Calculated properties

orthorhombic K2Sr3La2O7 [Immm], [100] axis strained by +2.4%, remaining dimensions unchanged / optB88-vdW / calculated band-gap energy: 2.03 eV
rhombohedral AsI3 [R-3], [1-100] axis strained by +1.6%, remaining dimensions unchanged / rev-vdW-DF2 / calculated band-gap energy: 1.92 eV; vs observed: unstrained AsI3 (R-3): band gap = 2.54 eV (single crystal, linear extrapolation to 0 K)
rhombohedral HgZnS2 [R3m], at a pressure of 4 GPa / HSE06@PBE / calculated band-gap energy: 1.42 eV
Mg2AsI [R3m] / GW (G0W0@PBE) / calculated band-gap energy: 1.73 eV
rhombohedral Cu3VSeS3 [R3m] / PBE0 / calculated band-gap energy: 2.78 eV
rhombohedral Al5P2As3 [R3m] / HSE03 / calculated band-gap energy: 1.85 eV
Zr3TaTi4Si8 [Pmm2] / r2SCAN / calculated band-gap energy: 0.00 eV
monoclinic InGa2AlO6 [Cm] / HSE06@PBE / calculated band-gap energy: 3.80 eV
orthorhombic Ta2O5 [Pmm2], biaxially strained by +2% in the (001) plane / PBEsol / calculated band-gap energy: 1.85 eV; vs observed: unstrained Ta2O5 (phase not stated): band gap = 3.9 eV
HgPbSe2 [P4/mmm] / r2SCAN / calculated band-gap energy: 0.00 eV
hexagonal TiWSi [P-62m] / r2SCAN / calculated band-gap energy: 0.00 eV
cubic ZrC [F-43m], in the TiC lattice / HSE06 / calculated band-gap energy: 0.72 eV
BaCdPF [P4/nmm] / GW (G0W0@PBEsol) / calculated band-gap energy: 1.86 eV
rhombohedral CdBr2 [R-3m], in the CdCl2 lattice / PBE+D3(BJ) / calculated band-gap energy: 2.69 eV; vs observed: unstrained CdBr2 (R-3m): band gap = 4.47 eV
rhombohedral Bi2Te3 [R-3m], biaxially strained by +2% in the (0001) plane / HSE03 / calculated band-gap energy: 0.35 eV; vs observed: unstrained Bi2Te3 (R-3m): band gap = 0.15 eV (300 K)
KAgBr2 [P-3m1], +1.5% biaxial strain in the (0001) plane / r2SCAN / calculated band-gap energy: 2.83 eV
ScInN2 [P3m1] / GLLB-SC / calculated band-gap energy: 2.49 eV
orthorhombic Cd3MgS2Se2 [Cmm2] / PBEsol / calculated band-gap energy: 1.18 eV
tetragonal InBAs2 [P-4m2] / r2SCAN (remark: doubtful: so small a gap may close between the k-points) / calculated band-gap energy: 0.07 eV
trigonal SnSi5C6 [P3m1], uniaxially strained by +1.5% along [0001] / GFN1-xTB (tight binding) / calculated band-gap energy: 1.89 eV
cubic CoAl3 [Pm-3m], uniaxially strained by -2.4% along [111] / LDA / calculated band-gap energy: 0.00 eV
rhombohedral LuYAl2O6 [R32] / HSE06@PBE / calculated band-gap energy: 7.18 eV
trigonal CdZnS2 [P3m1] / HSE06@PBE / calculated band-gap energy: 2.31 eV
triclinic HfZrCl8 [P-1], biaxially strained by -1.2% in the (100) plane / HSE06@PBE / calculated band-gap energy: 5.18 eV
cubic Li3Ga [Fm-3m], uniaxially strained by +1% along [111] / rev-vdW-DF2 / calculated band-gap energy: 0.00 eV
tetragonal Sn2GeSi [P-4m2], uniaxially strained by -1% along [110] / r2SCAN / calculated band-gap energy: 0.22 eV
monoclinic HfGe2TiO8 [C2/m], biaxially strained by +1% in the (010) plane / r2SCAN / calculated band-gap energy: 1.96 eV
rhombohedral Al2NiAg [R3m], in the Co2NiAg lattice / r2SCAN / calculated band-gap energy: 0.00 eV
rhombohedral Ge2BiSbSe5 [R3m] / rev-vdW-DF2 (remark: doubtful: the gap is so narrow that the bands may be crossed or inverted) / calculated band-gap energy: 0.03 eV
orthorhombic Na2GeO3 [Cmc21], biaxially strained by -1.5% in the (001) plane / r2SCAN / calculated band-gap energy: 3.79 eV
trigonal CuRu3Al2 [P-3m1], in the NbRu3Al2 lattice / PBEsol / calculated band-gap energy: 0.00 eV
monoclinic Nb2CoInS2 [Pm], biaxially strained by +3% in the (001) plane / PBE / calculated band-gap energy: 0.00 eV